{"compound": "oxygen vacancy near the Al₂SiO₅/GaN(0001) interface", "system": "d = 3.3 Å into a-Al₂SiO₅ from interface 1 (GaN Ga face (0001) / Al₂SiO₅), site bonded to 2×Al + 1×Si", "method": "r2SCAN", "remark": "one site in one model; shallow levels aren't counted; includes a wider rearrangement of the stack; a lower structure may be missing", "charge state stable throughout the band gap of GaN [e]": 2}
{"compound": "Ga on Al's site near the interface of Al2O3 on GaN(0001)", "system": "0.9 Å into the amorphous Al2O3 from interface 2, the N face, (000-1), of GaN against Al2O3, at a site bonded to 1 N + 3 O", "method": "TASK", "remark": "one site in one model; shallow levels aren't counted", "charge state stable throughout the band gap of GaN [e]": 0.00}
{"compound": "C on N's site with added H near the interface of pseudomorphic Al0.25Ga0.75N on GaN(0001)", "system": "4.2 Å into the GaN from interface 1, the Ga face, (0001), of GaN against Al0.25Ga0.75N", "method": "HSE06", "remark": "one site in one model; shallow levels aren't counted", "charge state stable throughout the band gap of GaN [e]": 0.00}